{"formula": "otherwise H-terminated Si(001)-(2×1)", "case": "reaction AsH3(g) → AsH2* + H* (dissociative adsorption) at the two atoms of one dimer (bare Si and bare Si), surface cell area 2.36 nm²", "xc": "HSE06-D3(BJ)//r2SCAN+rVV10", "remark": "r2SCAN+rVV10 missed its lab check on barriers", "energy barrier measured from the adsorbed state [eV]": 0.52, "apparent activation energy (TS relative to the separated reactants) [eV]": -0.48, "activation energy of the reverse reaction [eV]": 2.25}
{"formula": "amorphous Al2O3 with 7.2 OH per nm²", "case": "reaction AcOH → OAc* + H* (by O-H scission; AcOH = acetic acid), 1.11 nm² cell", "xc": "rev-vdW-DF2//r2SCAN+rVV10", "remark": "r2SCAN+rVV10 missed its lab check on barriers; includes a surface proton's move; one patch of a glass that a learned potential made; the slab has a lower form", "reaction barrier from the adsorbed state [eV]": 0.30}
{"formula": "(110)-oriented germanium in which every top surface atom carries one H atom", "case": "etch step (*Ge)(*GeH)2GeH + HF(g) + H2O(g) → (*Ge)(*GeH)GeHF + *GeH2 + H2O(g) (HF breaking the Ge-Ge chain bond, with H2O as the proton's relay), 1.36 nm² supercell", "xc": "r2SCAN+rVV10", "remark": "this method missed its lab check on barriers; a lower path may exist", "activation energy Ea with respect to the adsorbed reactant state [eV]": 2.08, "E(TS) − E(separated reactants) [eV]": 1.36, "Ea,rev (from adsorbed products) [eV]": 1.12}
{"formula": "bare C54-TiSi2(001) slab", "case": "reaction Hf(OiPr)4 → Hf(OiPr)3* + OiPr* (with further changes of bonds; Hf(OiPr)4 = tetraisopropoxohafnium), 1.57 nm² surface unit cell", "xc": "RPBE//r2SCAN+rVV10", "remark": "r2SCAN+rVV10 missed its lab check on barriers; a higher saddle may lie on the way; a lower path may exist; includes a rearrangement of the surface; other bonds change too; the slab has a lower form", "reaction barrier from the adsorbed state [eV]": 0.70}